First-principles data

| crystal | space group | system | theory | result |
|---|---|---|---|---|
| pyrite-type RhSe2(001) surface | - | 6.1 Å film | PET-OMAD-S (machine-learned potential) | γ_surf 0.5 J m⁻² |
| Te2GeO6 | P21/c | - | SevenNet-0 (machine-learned potential) | E_form -1.3 eV per atom |
| Ti2Zr3HfN6 | Cm | neutral N vacancy (next to 2 Hf, 2 Ti and 2 Zr), 36-atom cell | r²SCAN | mean density of states in a window of roughly ±0.4 eV centred on E_F 0.382 states/eV per atom |
| ZrCuSiAs | P4/nmm | (100) surface, 3.6 Å film | PET-OMat-S (machine-learned potential) | γ_surf 1.3 J m⁻² |
| Si8GeCSn6 | Cm | - | PET-MAD-S 1.6 (machine-learned potential) | cell volume per atom 24 Å3/atom |
| corundum-type Rh2O3(0001) surface | - | 4.7 Å film | GGA-PBE | work function 5.2 eV |
| Al3BAs4 | P-43m | - | MACE-MPA-0 (machine-learned potential) | cell volume per atom 21 Å3/atom |
| Hf4N3 | I4/mmm | - | r²SCAN | cell volume per atom 13 Å3/atom |